Computed values

Crystal, Case, Theory, Remark, Reverse barrier (from the adsorbed products) [eV]
H-covered Si(110) with one adatom bound to each topmost Si, "etch step (*Si)Si(OH)3 + HF(g) → *SiH + SiF(OH)3(g) (HF breaking the last Si-Si back bond; once the site has reacted with 2 H2O), 1.25 nm² slab model", HSE06-D3(BJ)//r²SCAN+rVV10 with a CCSD(T) cluster correction, r2SCAN+rVV10 missed its lab check on barriers; may include the relief of strain in an etched pit, 4.62